Simulation summary

Crystal & Symmetry & System & Method & Result \\
\hline
Co₂Ni & I4/mmm, tetragonal & - & DFT (PBEsol) & e-ph-limited resistivity at room temperature, minimised over current direction 2.10 μΩ cm; average current spin polarisation with electron–phonon scattering alone 93 %; magnitude of the mean phonon-limited current spin polarization 93 %; max. current spin polarization P_max over all directions (e–ph scattering only) 95 % \\
TiZn₃Si & P4/nmm, tetragonal & spin-orbit: if heavy & r2SCAN meta-GGA & electrical resistivity of a square nanowire 8 nm wide at room temperature (r2SCAN, with any SOC correction) 41.3 μΩ cm \\
Nb₂ZnN & P6₃/mmc, hexagonal & - & DFT (PBEsol) & net magnetic moment μ 0.00 μ_B/atom \\
Y₅SiS₄ & I4/m, tetragonal & spin-orbit: if heavy & r2SCAN meta-GGA & phonon-limited resistivity at room temperature along the most conductive direction (r2SCAN, with any spin-orbit correction) 18.02 μΩ cm; maximum-to-minimum directional resistivity ratio from r2SCAN with any spin-orbit coupling correction 1.18; electron-phonon resistivity at 77 K in the Ziman approximation 2.81 μΩ cm; (1/ρ)(dρ/dT) of the phonon-limited resistivity at room temperature in r2SCAN with any SOC correction 0.371 % per K; r2SCAN Drude scattering time τ of electrons at room temperature, including any SOC correction 9.9 fs; plasma energy ħω_p calculated with r2SCAN, including any SOC shift 4.96 eV \\